DFT results

Task: estimate the PBE+D3(BJ) result for a 2D form of BiSbSeTe2 (+4.5% uniaxial strain in its plane, at right angles to a shortest lattice vector).
Answer: m_e* 0.10 m_e

Task: estimate the PBEsol result for BiSbO4 [Cmmm] (-0.8% biaxial strain in the (001) plane).
Answer: m_e* 0.37 m_e

Q: What does LDA give for BaSrTi2O6 [P4/mmm] (+1% uniaxial strain along [001])?
A: The m_e* is 0.55 m_e.

Task: estimate the GLLB-SC result for Hf3ZrS5Se3 [Pm] (+4.5% uniaxial strain along [100]).
Answer: m_e* 0.55 m_e

Task: estimate the PBEsol result for Ba3SrTa2O9 [P6_3/mmc] (remark: doubtful).
Answer: m_e* 1.25 m_e

Task: estimate the WC result for K5AuO2I2 [Pbam] (at 4 GPa).
Answer: m_e* 0.80 m_e

Task: estimate the PBEsol result for MnO [R-3m] (-1% biaxial strain in the (0001) plane).
Answer: m_e* 0.32 m_e

Task: estimate the mBJ result for PbFCl-type BaFI.
Answer: m_e* 0.53 m_e